First-principles data

When a surface Ti atom (bonded to 5 N, and to Cl of the adsorbate; 0.1 Å below the adsorbate-free surface's top heavy atom; one of 3 alike) beside intact adsorbed AlCl3 on bare, unpassivated (100) TiN (adsorbate coverage of 0.86 per nm²) is calculated with RPBE ΔSCF on r²SCAN+rVV10 geometries (remark: its lab check passed, but had no case like this; its calibration, in a metal, may not carry over), the Fermi-referenced Ti 2p3/2 XPS binding energy calibrated to a single measured peak is 454.79 eV.